With DFT (r2SCAN), we obtain for orthorhombic Zr₄CN [Cmmm, orthorhombic] a lowest zone-center optical phonon frequency (negative if imaginary) of 70.12 cm^-1. Calculations on monoclinic PNO₂F₆ [C2/m, monoclinic] with HSE06+D3 yield a lowest zone-center optical phonon frequency (negative if imaginary) of 42.38 cm^-1. With DFT (PBEsol), we obtain for orthorhombic GaAl₃P₂As₂ [Amm2, orthorhombic] (external pressure of 6 GPa) a lowest zone-center optical phonon frequency (negative if imaginary) of 62.32 cm^-1, a direction-averaged lattice contribution to the thermal conductivity at room temperature of 32.58 W/mK and an average κL at room temperature (isotopically pure) of 33.00 W/mK. With r2SCAN+D3(BJ), we obtain for Zr2Pt2Se7Te [P3m1] (+0.5% uniaxial strain along [1-100]) a lowest zone-center optical phonon frequency (negative if imaginary) of 19.18 cm^-1. Calculations on tetragonal BaCa₂Y [P4/mmm, tetragonal] with DFT (r2SCAN) yield a lowest zone-center optical phonon frequency (negative if imaginary) of 51.94 cm^-1. With DFT (PBEsol), we obtain for B2PSb [P-4m2] (+3.38% shear strain between [110] and [001]) a lowest zone-center optical phonon frequency (negative if imaginary) of 203.2 cm^-1, a direction-averaged lattice contribution to the thermal conductivity at room temperature of 177.7 W/mK, a lattice thermal conductivity κ⊥ (normal to c) at room temperature of 200.7 W/mK, a κL,c(300 K) of 131.6 W/mK and an average κL at room temperature (isotopically pure) of 227.9 W/mK. With hybrid DFT (HSE06), we obtain for monoclinic indium(III) oxide [C2/m, monoclinic] (-3% [100] uniaxial strain) a lowest zone-center optical phonon frequency (negative if imaginary) of 55.83 cm^-1. Calculations on In2Al2SbAs3 [P-4m2] with DFT (PBEsol) yield a lowest zone-center optical phonon frequency (negative if imaginary) of 36.98 cm^-1.